DFT results

When C6H5FN2S2 (P21/c) is calculated with r2SCAN meta-GGA (remark: doubtful), the effective mass of electrons is 2.87 m_e.
When MoNbTaW (Imm2) is calculated with PET-MAD-S 1.6 (machine-learned potential), the polycrystalline shear wave velocity is 2.197 km/s and the Debye characteristic temperature from elastic data is 285.8 K.
We ran SCAN on tungsten digermanide (WGe2) (P6222) and found that its volume is 14.8 Å3/atom.
We ran PET-OMat-S (machine-learned potential) on Ba4GaSn8TlZn6 (I-42m) and found that its volume is 27.6 Å3/atom.
We ran DFT (PBEsol) on Pb3CdSnTe5 (R3m) (R3m order with 21% unlike pairs) and found that its energy relative to the R3m ordering with 29% unlike pairs is 1.488 meV per atom.
We ran r2SCAN meta-GGA on KO4Se (P-1) and found that its formation energy is -1.05 eV/atom.
We ran r2SCAN meta-GGA on MoNb4Ta2 (C2/m) (at 6 GPa) and found that its cell parameter a is 10.25 Å, its length of lattice vector b is 3.240 Å, its unit cell dimension c is 7.315 Å, its crystallographic density Dx is 11.48 g/cm³, its average nearest-neighbor distance ⟨dNN⟩ is 2.753 Å and its shortest bond length from Ta to its first coordination sphere is 2.739 Å.
When BiCZr6 (R-3) is calculated with DFT (PBEsol), the softest optical mode frequency at q = 0 (negative if unstable) is 60.94 1/cm.
When CHfTa2 (Cmmm) (+2% [100] uniaxial strain) is calculated with DFT (PBEsol), the calculated energy band gap is 0.00 eV.
When F6InPd (P-1) is calculated with SevenNet-0 (machine-learned potential), the softest optical mode frequency at q = 0 (negative if unstable) is 98.25 1/cm.
We ran PET-OMAD-S (machine-learned potential) on AlIn4N3Sb2 (Cm) and found that its formation energy is -0.06 eV/atom.
We ran DFT (PBEsol) on Ba3In2Ge4 (C2/m) and found that its DOS near EF (about ±0.2 eV) is 0.148 states/eV per atom.
We ran DFT (PBEsol) on BIr3Sm (Pm-3m) (under biaxial strain of -0.75% in the (001) plane) and found that its net magnetic moment μ is 1.01 Bohr magnetons per atom.
When XeBr4 (I4/m) (at 4 GPa) is calculated with rVV10, the single-crystal elastic constant C33 is 57.03 GPa, the single-crystal elastic constant C44 is 10.21 GPa and the ν_VRH is 0.304.
When Co2RhSc3 (I4/mmm) (at 3 GPa) is calculated with r2SCAN meta-GGA, the cell parameter a is 4.451 Å, the unit cell dimension c is 18.89 Å, the crystallographic density Dx is 6.312 g/cm³, the average nearest-neighbor distance ⟨dNN⟩ is 2.719 Å, the shortest bond length from Co to its first coordination sphere is 2.708 Å and the largest Co–ligand distance in the first coordination shell is 2.737 Å.
When Bi4Zr5 (P63/mcm) is calculated with optB88-vdW (remark: doubtful: it includes the strain energy of another functional's geometry), the formation energy is -0.29 eV/atom.